Calculated properties

formula; functional; ideal work of separation (W_sep) [J/m2]; minimum distance across the interface d_min [Å]; potential step due to the interface dipole [eV]
hexagonal GaS(0001)/monoclinic V2O5(001) stack; r²SCAN+rVV10; 0.212; 3.10; -1.35